Computed values

Compound & Symmetry & Theory & Remark & Highest Γ-point phonon frequency [1/cm] \\
\hline
monoclinic Rb2KTlBr4 & P2/m & DFT (LDA) & without LO-TO splitting & 132 \\
tetragonal VIrAl2 & P4/mmm & PET-OMAD-S (machine-learned potential) & without LO-TO splitting & 395 \\
cubic LiTiPdGa & F-43m & DFT-PBEsol & without LO-TO splitting & 426 \\
orthorhombic Si4GeSn3 & Pmm2 & GFN1-xTB (tight binding) & without LO-TO splitting & 476 \\
orthorhombic Hg2Pb2SSeTe2 & Cmm2 & DFT-r2SCAN & without LO-TO splitting & 218 \\
monoclinic Cs2NaGaI4 & P2/m & DFT-r2SCAN & without LO-TO splitting & 115 \\
monoclinic BaTa2O6 & C2/m & r2SCAN+D3(BJ)-ATM & without LO-TO splitting & 853 \\
trigonal Sn3Ge2S10 & P-3m1 & r2SCAN+rVV10 & without LO-TO splitting & 382 \\